At the r²SCAN+rVV10 level, brookite-type TiO2 with 1 Ba on the Ti sublattice and 1 vacancy on the O sublattice per 8 formula units (lowest-energy config. found, stress σ = 0, s.g. P1) (remark: not checked against measurements; the brookite cell is probably only metastable; the brookite cell is partly reconstructed; the brookite cell's phonons weren't tested) shows a shortest lattice constant of 5.312 Å, a middle lattice constant of 5.527 Å, a longest lattice constant of 9.646 Å, a volume per formula unit of 35.31 Å³ and a largest displacement from an ideal site of 1.01 Å. At the r²SCAN+rVV10 level, NaNbO3 adopting a defect-pyrochlore lattice (stress-free, space group Fd-3m) (remark: not checked against measurements; the defect-pyrochlore cell is probably only metastable; the defect-pyrochlore cell's phonons weren't tested) shows a shortest lattice constant of 10.379 Å, a middle lattice constant of 10.379 Å, a longest lattice constant of 10.379 Å, a volume per formula unit of 69.87 Å³ and a largest displacement from an ideal site of 0.06 Å. According to r²SCAN+rVV10, anatase TiO2 with 1 Pb for Ti and 1 O vacancy in 12 formula units (lowest arrangement found, stress-free, space group P1) (remark: not checked against measurements; the anatase cell is partly reconstructed) has a shortest lattice constant of 3.486 Å, a middle lattice constant of 3.724 Å, a longest lattice constant of 10.826 Å, a volume per formula unit of 35.11 Å³ and a largest displacement from an ideal site of 1.05 Å. At the r²SCAN+rVV10 level, brookite TiO2 with 4 Al for Ti and 4 Ta for Ti in 8 formula units (lowest arrangement found, stress-free, space group Pca21) (remark: not checked against measurements; the brookite cell's phonons weren't tested) shows a shortest lattice constant of 5.117 Å, a middle lattice constant of 5.410 Å, a longest lattice constant of 9.136 Å, a volume per formula unit of 31.61 Å³ and a largest displacement from an ideal site of 0.08 Å. According to r²SCAN+rVV10, α-PbO2-type TiO2 co-doped with 1 P on Ti sites and 1 N on O sites in 8 formula units (lowest-energy config. found, stress σ = 0, s.g. P1) (remark: not checked against measurements; the α-PbO2-type cell's phonons weren't tested) has a shortest lattice constant of 4.520 Å, a middle lattice constant of 4.783 Å, a longest lattice constant of 5.589 Å, a volume per formula unit of 30.21 Å³ and a largest displacement from an ideal site of 0.45 Å. At the r²SCAN+rVV10 level, α-PbO2-type TiO2 with 1 La for Ti and 1 Ta for Ti in 8 formula units (lowest arrangement found, stress-free, space group C2) (remark: not checked against measurements; the α-PbO2-type cell is partly reconstructed; the α-PbO2-type cell's phonons weren't tested) shows a shortest lattice constant of 4.641 Å, a middle lattice constant of 5.037 Å, a longest lattice constant of 5.499 Å, a volume per formula unit of 32.07 Å³ and a largest displacement from an ideal site of 0.81 Å. According to r²SCAN+rVV10, α-PbO2-type TiO2 with 2 Sc for Ti and 2 Sb for Ti in 8 formula units (lowest arrangement found, stress-free, space group C2/c) (remark: not checked against measurements; the α-PbO2-type cell is partly reconstructed; the α-PbO2-type cell's phonons weren't tested) has a shortest lattice constant of 4.661 Å, a middle lattice constant of 5.016 Å, a longest lattice constant of 5.499 Å, a volume per formula unit of 32.10 Å³ and a largest displacement from an ideal site of 0.42 Å. At the r²SCAN+rVV10 level, NdGaO3 (4H) (P31c, stress-free) (remark: not checked against measurements; the 4H hexagonal cell's phonons weren't tested) shows a shortest lattice constant of 5.493 Å, a middle lattice constant of 5.493 Å, a longest lattice constant of 9.167 Å, a volume per formula unit of 59.89 Å³ and a largest displacement from an ideal site of 0.47 Å. At the r²SCAN+rVV10 level, brookite TiO2 with 2 Al for Ti and 1 O vacancy in 16 formula units (lowest arrangement found, stress-free, space group P1) (remark: not checked against measurements; the brookite cell's phonons weren't tested) shows a shortest lattice constant of 5.110 Å, a middle lattice constant of 5.428 Å, a longest lattice constant of 9.130 Å, a volume per formula unit of 31.65 Å³ and a largest displacement from an ideal site of 0.35 Å. At the r²SCAN+rVV10 level, the 8-formula-unit cell of brookite TiO2 with 3 Si substituted for Ti (SQS, no configurational averaging, zero stress, space group: P1) (remark: not checked against measurements; the brookite cell's phonons weren't tested) shows a shortest lattice constant of 4.965 Å, a middle lattice constant of 5.238 Å, a longest lattice constant of 8.884 Å, a volume per formula unit of 28.88 Å³ and a largest displacement from an ideal site of 0.21 Å. According to r²SCAN+rVV10, α-PbO2-type TiO2 co-doped with 1 Gd on Ti sites and 1 F on O sites in 8 formula units (lowest-energy config. found, stress σ = 0, s.g. P1) (remark: not checked against measurements; the α-PbO2-type cell is partly reconstructed; the α-PbO2-type cell's phonons weren't tested) has a shortest lattice constant of 4.674 Å, a middle lattice constant of 4.955 Å, a longest lattice constant of 5.553 Å, a volume per formula unit of 32.13 Å³ and a largest displacement from an ideal site of 0.39 Å. According to r²SCAN+rVV10, brookite-type TiO2 with 2 Lu on the Ti sublattice and 1 vacancy on the O sublattice per 16 formula units (lowest-energy config. found, stress σ = 0, s.g. P1) (remark: not checked against measurements; the brookite cell's phonons weren't tested) has a shortest lattice constant of 5.204 Å, a middle lattice constant of 5.525 Å, a longest lattice constant of 9.359 Å, a volume per formula unit of 33.63 Å³ and a largest displacement from an ideal site of 0.48 Å. According to r²SCAN+rVV10, an α-PbO2-type TiO2 supercell (8 formula units) containing 2 Hf on the Ti sublattice (one quasi-random cell, stress-free, space group Pc) (remark: not checked against measurements; the α-PbO2-type cell's phonons weren't tested) has a shortest lattice constant of 4.650 Å, a middle lattice constant of 4.947 Å, a longest lattice constant of 5.555 Å, a volume per formula unit of 31.94 Å³ and a largest displacement from an ideal site of 0.16 Å. According to r²SCAN+rVV10, ilmenite-type LaGaO3 (stress-free, space group R-3) (remark: not checked against measurements; the ilmenite-type cell is probably only metastable; the ilmenite-type cell's phonons weren't tested) has a shortest lattice constant of 5.453 Å, a middle lattice constant of 5.453 Å, a longest lattice constant of 15.195 Å, a volume per formula unit of 65.23 Å³ and a largest displacement from an ideal site of 0.20 Å. At the r²SCAN+rVV10 level, anatase TiO2 with 4 Ti replaced by Ta and 1 Ti vacancy per 12 f.u. (lowest-energy config. found, stress σ = 0, s.g. P1) (remark: not checked against measurements) shows a shortest lattice constant of 3.836 Å, a middle lattice constant of 3.853 Å, a longest lattice constant of 9.504 Å, a volume per formula unit of 35.12 Å³ and a largest displacement from an ideal site of 0.33 Å. At the r²SCAN+rVV10 level, anatase TiO2 with 4 Si for Ti in 8 formula units (one quasi-random cell, stress-free, space group P2221) (remark: not checked against measurements) shows a shortest lattice constant of 3.625 Å, a middle lattice constant of 3.625 Å, a longest lattice constant of 9.054 Å, a volume per formula unit of 29.74 Å³ and a largest displacement from an ideal site of 0.21 Å.